[r2SCAN+rVV10] monoclinic Rb2UPuS4 in P2/m: calculated Eg (with SOC) = 0.00 eV
[r2SCAN meta-GGA] tetragonal Y5Rh4Ga in P4/mmm: 11 component of the elastic stiffness tensor in Voigt notation = 150 GPa, 12 component of the elastic stiffness tensor in Voigt notation = 88.8 GPa, 13 component of the elastic stiffness tensor in Voigt notation = 80.7 GPa, 33 component of the elastic stiffness tensor in Voigt notation = 133 GPa, 44 component of the elastic stiffness tensor in Voigt notation = 37.7 GPa, 66 component of the elastic stiffness tensor in Voigt notation = 41.9 GPa
[r2SCAN meta-GGA] trigonal Ti3Nb2Ga in P-3m1: cell volume per atom = 17 A^3/atom
[r2SCAN+rVV10] monoclinic C12H14BrNO2 in P2_1: Vzz at the N nucleus = -14.8 ×10²¹ V/m², quadrupole asymmetry parameter for nitrogen = 0.60, N quadrupolar coupling constant CQ (absolute value) = 7.34 MHz, highest-frequency N NQR line = 6.60 MHz, Vzz at the Br nucleus = 74.0 ×10²¹ V/m², quadrupole asymmetry parameter for bromine = 0.07
[r2SCAN+U] Fe5O2F8 in P21: first-order pressure coefficient of the electronic gap = -15.9 meV/GPa, calculated dE_g/d ln V = 1.89 eV, calculated derivative of the smallest direct gap with respect to ln V = 1.80 eV, logarithmic volume derivative of the magnetic moment = 0.09, modulus of hydrostatic compression = 119 GPa
[r2SCAN meta-GGA] tetragonal Nb4ZnGe in P4/mcc: Re(ε) at 633 nm = 0.37, absorptive part ε2 of the complex permittivity for 633 nm light = 28
[r2SCAN meta-GGA] cubic Ni3Ir in Pm-3m: net magnetization = 0.83 T, spin polarisation P(EF) = -60 %
[r2SCAN meta-GGA] Ni8Ga2Sb in C2/m: average partial charge on nickel by Bader partitioning = -0.13 e, average partial charge on gallium by Bader partitioning = 0.38 e, average partial charge on antimony by Bader partitioning = 0.29 e
[r2SCAN+rVV10] monoclinic CsThSe2Cl in P2_1/m: Vzz at the Cs nucleus = -5.74 ×10²¹ V/m², quadrupole asymmetry parameter for cesium = 0.51, Cs quadrupolar coupling constant CQ (absolute value) = 0.476 MHz, highest-frequency Cs NQR line = 0.099 MHz, Vzz at the Th nucleus = 12.4 ×10²¹ V/m², quadrupole asymmetry parameter for thorium = 0.64
[r2SCAN meta-GGA] orthorhombic BaAg6O4 in Pnna: first-order pressure coefficient of the electronic gap = 11.4 meV/GPa, calculated dE_g/d ln V = -0.67 eV, calculated derivative of the smallest direct gap with respect to ln V = -0.50 eV, modulus of hydrostatic compression = 58.7 GPa
[r2SCAN+U+rVV10] trigonal TlSnVCl6 in P312: opposite-spin valence band edge below the VBM = 0.48 eV, E_CBM(opposite spin) − E_CBM = 1.49 eV
[r2SCAN meta-GGA] orthorhombic Pd6PtGe in Cmmm: DOS at the Fermi level (SOC included) = 0.85 per eV per atom
[HSE06 hybrid DFT] monoclinic C6H2KN3O7 in P2_1/m: calculated minimum vertical gap between the valence and conduction bands = 2.66 eV, calculated Eg (with SOC) = 2.66 eV
[r2SCAN+rVV10] trigonal Cs2La2Te3S in P3m1: conduction-band effective mass = 0.64 mₑ
[r2SCAN meta-GGA] cubic Ba3Pt4Zn4 in I-43m: Vzz at the Ba nucleus = -13.2 ×10²¹ V/m², quadrupole asymmetry parameter for barium = 0.00, Ba quadrupolar coupling constant CQ (absolute value) = 75.1 MHz, highest-frequency Ba NQR line = 37.5 MHz, Vzz at the Zn nucleus = -1.75 ×10²¹ V/m², quadrupole asymmetry parameter for zinc = 0.00
[r2SCAN meta-GGA] BaCuIrO6 in C2: asymptotic Curie temperature = -22 K